DFT results

At the DFT (r2SCAN) level, La4NiAl12 (space group Im-3m) shows a formation energy from the elements of -0.41 eV/atom.

According to DFT (r2SCAN), Al2Pd8V (space group No. 12) has a formation energy from the elements of -0.53 eV/atom.

At the DFT (r2SCAN) level, RhPt4Cu3 (space group I4/mmm) shows a formation energy from the elements of -0.13 eV/atom.

At the DFT (r2SCAN) level, VFe2Se4 (space group No. 8) shows a formation energy from the elements of -0.57 eV/atom.

According to DFT (r2SCAN), TlPt4Ca (space group No. 216) has a formation energy from the elements of -0.66 eV/atom.

According to DFT (r2SCAN), NaEuCoH6 (space group F-43m) has a formation energy from the elements of -0.48 eV/atom.

According to DFT (r2SCAN), Pd5GdAs (space group No. 123) has a formation energy from the elements of -0.69 eV/atom.

At the DFT (r2SCAN) level, Au5MgSb (space group No. 123) shows a formation energy from the elements of -0.18 eV/atom.

At the DFT (r2SCAN) level, Zn5AgSr6 (space group No. 65) shows a formation energy from the elements of -0.17 eV/atom.

At the r2SCAN+rVV10 level, MgCaCs2P2 (space group No. 115) shows a formation energy from the elements of -0.89 eV/atom.

At the r2SCAN+U level, Mo2P4O15 (space group P21/c) shows a formation energy from the elements of -2.28 eV/atom.

At the DFT (r2SCAN) level, In2Rh4NiMg (space group No. 123) shows a formation energy from the elements of -0.40 eV/atom.